Simulation summary

* hydrogen-passivated Si(100)-2×1 surface with one hydrogen atom on each dimer atom, etch step H2O2(g) → H2O (near the surface, with no covalent bond to it) + O (on a further Si and its neighbour Si), with the surface's Si-Si parted (the first reaction of H2O2 near the Si-Si dimer bond of (*Si)2(*SiH)SiH; biaxially strained by +2%), 1.23 nm² cell: r2SCAN+rVV10 difference in outward supercell dipole between the transition state and the starting surface (TS minus surface) 0.07 e Å, transition-state Hirshfeld charge of the reacting silicon atom 0.10 e, change in outward dipole moment per cell from the initial surface to the adsorbed products 0.15 e Å